r2SCAN shifted to the HSE06 gap gives RaPb3O4 in P-62c a static index of refraction (electronic only) of 2.24, an ε∞ of 5.02, a refractive index at 589 nm of 2.37, a zero-frequency electronic birefringence Δn(0) of 0.026, an optical birefringence at 589 nm of 0.022 and an Abbe value of 12.
r2SCAN+rVV10 gives AlAu2Ba6 in Fmmm a rigidity modulus of 9.3 GPa, a modulus of elasticity of 23.8 GPa, a Poisson ratio of 0.28, a density ρ of 5.47 g/cm^3, a hydrostatic bulk modulus of 17.6 GPa and an elastic anisotropy index Aᵁ of 0.56.
HSE06 predicts that AgCl6KNi in P312 has a calculated minimum vertical gap between the valence and conduction bands of 1.39 eV.
r2SCAN+rVV10 gives CeFrS2 in R-3m a hull distance of 0.0 meV atom⁻¹, a density ρ of 5.49 g/cm^3 and a spin-orbit-corrected formation energy per atom of -2.085 eV/atom.
r2SCAN gives Fe3Ir in P4/mmm a wavelength of the dip in reflectivity of 390 nm and a dip reflectivity R_dip of 51 %.
r2SCAN gives CuPd2Pt5 in I4/mmm a density of states at the Fermi energy including spin-orbit interaction of 1.04 per eV per atom.
r2SCAN predicts that LaYZn2Ge2 in P63/mmc has a heat of formation of -0.77 eV/atom.
r2SCAN+rVV10 gives Cs11O3Rb in Pmn21 a mean Bader atomic volume of cesium of 69.6 Å³, a mean Bader atomic volume of rubidium of 173.9 Å³ and a mean Bader atomic volume of oxygen of 19.7 Å³.
r2SCAN predicts that Ca2Ni2Zn in Immm has an elastic tensor component C44 of 26.4 GPa, an elastic tensor component C55 of 26.0 GPa and an elastic tensor component C66 of 45.5 GPa.
r2SCAN shifted to the HSE06 gap gives α-hexaboron monoxide a static index of refraction (electronic only) of 2.37, an ε∞ of 5.62, a refractive index at 589 nm of 2.43, a zero-frequency electronic birefringence Δn(0) of 0.099, an optical birefringence at 589 nm of 0.119 and an Abbe value of 32.
r2SCAN+U+rVV10 predicts that KCu2TeCl8 in P-1 has a 3p-projected electron count per K site in the occupied bands of 6.0, a VBM-referenced center of mass of the occupied K 3p partial DOS of -12.52 eV, a 3d-projected electron count per Cu site in the occupied bands of 9.6, a VBM-referenced center of mass of the occupied Cu 3d partial DOS of -2.69 eV, a 5s-projected electron count per Te site in the occupied bands of 2.0 and a VBM-referenced center of mass of the occupied Te 5s partial DOS of -11.02 eV.
r2SCAN gives GdTa3O9 in P21/m a d ln μ/d ln V of the magnetic moment μ of 0.02 and a hydrostatic bulk modulus of 147 GPa.